low-density non-crystalline InGaZnO4 (mass density 5.53 g/cm³), O atom (bonded to 1 In, 1 Ga and 1 Zn; 2.51 Å from the defect) at interstitial H (charge +1; as a hydroxyl; nearest metals Zn at 2.4 Å, Ga at 2.6 Å, Ga at 2.6 Å, In at 3.1 Å and Zn at 3.2 Å) by LAK on r²SCAN geometries (remark: such values missed their lab check; a learned potential made the glass) => C_Q (e²qQ/h) of ¹⁷O -4.10 MHz